First-principles data

1. Cd3ZnSn2O8 (Pm): PBE m_e* 0.14 m0
2. MoP (P63/mmc), +2% biaxial strain in the (0001) plane: LDA lowest zone-center optical phonon frequency (negative if imaginary) 179.3 1/cm
3. YScAl2N4 (R-3m): LDA direction-averaged hole mass m_h (harmonic mean) 0.462 m0
4. In5GaN6 (Cm), ε_[001] = -0.8%, uniaxial: MACE-MPA-0 (machine-learned potential) elastic strain energy 0.422 meV per atom, uniaxial normal stress (compression negative) -1.091 GPa
5. GeSiO4 (P21): PBE+D3 m_e* 0.59 m0
6. Hf3Zr3Al6C10 (P-3m1), -3% uniaxial strain along [0001], other dimensions held: PBEsol calculated E_gap 0.00 eV
7. YLuAl2O6 (R3): SCAN (remark: doubtful: it includes the strain energy of another functional's geometry) formation enthalpy -3.67 eV per atom
8. Al2O2Se (I4/mmm): PBE formation enthalpy -1.81 eV per atom